Simulation summary

formula; case; functional; remark; quadrupole coupling C_Q of ¹⁷O [MHz]
amorphous InGaZnO₄ with a low mass density of 5.24 g cm⁻³; "O atom (bonded to 2 In and 1 Zn; to 2 In and 2 Zn without the defect; 3.72 Å from the defect) at an O vacancy holding two H (charge 0; as two H on metals; the missing O was bonded to 2 In and 2 Zn; nearest metals Zn at 2.1 Å, In at 2.2 Å, Zn at 2.6 Å, In at 3.2 Å and Ga at 3.4 Å)"; HSE06 on r2SCAN geometries; "such values missed their lab check; a learned potential made the glass; includes a lasting rearrangement of the glass"; 5.41